With WC, we obtain for vanadium(II) selenide (VSe) in P63/mmc (remark: not the ground state) a DOS near E_F (about ±0.2 eV) of 0.822 states/eV per atom, a mean Fermi velocity ⟨v_F⟩ of 2.564 10⁵ m/s, a spin polarization ratio near the Fermi energy of 52.25 % and a max. atomic spin moment m_s of 1.841 μB.
With DFT (PBE), we obtain for Sr2HfSnTe6 in P-3m1 (pressure: 3 GPa) a DOS near E_F (about ±0.2 eV) of 0.482 states/eV per atom.